First-principles data

DFT-PBE predicts that Mo1 N4 Zr3 (P-6m2) has an electronic DOS in a window of about ±0.4 eV centered on the Fermi energy of 0.537 states/eV per atom. DFT-PBEsol predicts that N substituting for C in Si3CGe2 (I-4m2) (1 in 5) has an electronic DOS in a window of about ±0.4 eV centered on the Fermi energy of 0.170 states/eV per atom. PW91 gives the neutral boron vacancy (site 1 of 2) in B4 Hf1 Mg1 (Pmmm) (calculated in a cell of 24 atoms) an electronic DOS in a window of about ±0.4 eV centered on the Fermi energy of 0.235 states/eV per atom. DFT-PBEsol predicts that C1 N2 Ta6 (P-31m) has an electronic DOS in a window of about ±0.4 eV centered on the Fermi energy of 0.329 states/eV per atom. DFT-PBE gives a phosphorus atom occupying a tellurium lattice site in InTe (indium monotelluride) (I4/mmm) (6.25% P-doped, under +1% (001) epitaxial strain) an electronic DOS in a window of about ±0.4 eV centered on the Fermi energy of 0.401 states/eV per atom. DFT (LDA) gives a neutral Co vacancy in B2 CoAl (Pm-3m) (32-atom cell) an electronic DOS in a window of about ±0.4 eV centered on the Fermi energy of 0.455 states/eV per atom. DFT-r2SCAN gives a carbon atom occupying a nitrogen lattice site (site 3 of 3) in ordered Hf<sub>0.125</sub>Zr<sub>0.875</sub>N (C2/m) (C doping level: 12.5%) an electronic DOS in a window of about ±0.4 eV centered on the Fermi energy of 0.291 states/eV per atom. SCAN predicts that Ta3W3Al2 (R32) (remark: doubtful) has an electronic DOS in a window of about ±0.4 eV centered on the Fermi energy of 0.711 states/eV per atom. SCAN gives A15 triniobium aluminide an electronic DOS in a window of about ±0.4 eV centered on the Fermi energy of 1.208 states/eV per atom. DFT-r2SCAN gives C1 Ge1 Si1 Sn1 (R3m) an electronic DOS in a window of about ±0.4 eV centered on the Fermi energy of 0.046 states/eV per atom. DFT-PBEsol gives Si2GeC (P-4m2) an electronic DOS in a window of about ±0.4 eV centered on the Fermi energy of 0.201 states/eV per atom. DFT-r2SCAN predicts that Ba1 Ni1 S2 (P4/nmm) has an electronic DOS in a window of about ±0.4 eV centered on the Fermi energy of 0.500 states/eV per atom. DFT-PBEsol gives the neutral sodium vacancy in Ga4 Na1 (I4/mmm) (calculated in a cell of 25 atoms) an electronic DOS in a window of about ±0.4 eV centered on the Fermi energy of 0.261 states/eV per atom. DFT-PBE gives S2 Sc1 Si2 V1 (P4mm) an electronic DOS in a window of about ±0.4 eV centered on the Fermi energy of 0.437 states/eV per atom. DFT-r2SCAN gives a neutral niobium-on-tantalum antisite (site 2 of 2) in Hf1 N6 Nb3 Ta2 (Pm) (calculated in a cell of 24 atoms) an electronic DOS in a window of about ±0.4 eV centered on the Fermi energy of 0.262 states/eV per atom. DFT-r2SCAN gives Hf4AuZn (C2/m) an electronic DOS in a window of about ±0.4 eV centered on the Fermi energy of 0.498 states/eV per atom.